Calculated properties

Crystal, Space group, Case, Method, Remark, Result
Cs2LaLuS4, P-3m1, "Sr substituting for La, 1 in 4", DD-r2SCANH, -, theoretical energy gap between occupied and unoccupied states 0.000 eV
AgInSe2 (silver indium diselenide), "R-3m, rhombohedral", "point defect Hg_In, 1 in 7", N12, -, theoretical energy gap between occupied and unoccupied states 0.000 eV
Ag1 Al1 Se4 Sn1, "Imma, orthorhombic", "point defect P_Se (next to 1 Ag, 2 Al and 1 Sn), 1 in 16", WC, -, theoretical energy gap between occupied and unoccupied states 0.000 eV
N31 O1 Pd16, "R3, rhombohedral", -, GAM, -, theoretical energy gap between occupied and unoccupied states 0.000 eV
CsIn3, I-4m2, -, r2SCAN+D3(BJ)-ATM, -, theoretical energy gap between occupied and unoccupied states 0.186 eV
AuRhO2, P63/mmc, "neutral Au-on-Rh antisite, 32-atom cell", LDA, -, theoretical energy gap between occupied and unoccupied states 0.000 eV
Pb8Se3Te5, Pmm2, "neutral Se vacancy (site 3 of 3), 32-atom cell", r2SCAN, doubtful, theoretical energy gap between occupied and unoccupied states 0.413 eV
Cd3 S1 Se5 Zn3, "P3m1, trigonal", "point defect V_Se (q = 0) (site 3 of 5), 36-atom cell", HSE06, -, theoretical energy gap between occupied and unoccupied states 1.807 eV
HgIn4P4S, R3m, "Sb substituting for S, 1 in 4", BEEF-vdW, "doubtful: the moment doesn't fit the electron count, so bands are partly filled on this k-mesh", theoretical energy gap between occupied and unoccupied states 0.000 eV
Cs2UBr6, Fm-3m, "Ta substituting for U, 1 in 4", HSE06, -, theoretical energy gap between occupied and unoccupied states 1.484 eV; total spin moment ms of the cell 7 μB; largest local spin magnetic moment μ_spin 2.077 μB
In1 La1 Sr2 Te4, "P2/m, monoclinic", "point defect In_Te (q = 0) (next to 2 In, 1 La and 3 Sr), 32-atom cell", HSE06, -, theoretical energy gap between occupied and unoccupied states 0.000 eV
AgGaSTe, Cc, "Ge substituting for Ga, 1 in 8", PBEsol, -, theoretical energy gap between occupied and unoccupied states 0.000 eV